Simulation summary

[PET-OMat-S (machine-learned potential)] ordered CaMg5Al1.5Ga0.5 (space group C2) (remark: doubtful: the cell and its end members may not have kept one structure): enthalpy of mixing ΔH_mix from the Immm end members CaMg5Ga2 and CaMg5Al2 = 9.395 meV atom⁻¹